Calculated properties

formula  symmetry  system  theory  result
ZrTiSi2  P21/m  -  r2SCAN meta-GGA  V/N 16.3 Å³/atom
KTlOSe  Pmm2  -  LAK  calculated band gap 0.00 eV
ordered In0.5Ga0.5Se0.5S0.5  Pm  1/1 superlattice  DFT (PBEsol)  reciprocal of the direction-averaged inverse hole effective mass 0.426 m₀
Y2Ir2MgAl  Pmma  1/1 superlattice  DFT (PBE)  electronic DOS in a window of about ±0.4 eV centered on the Fermi energy 0.637 states/eV per atom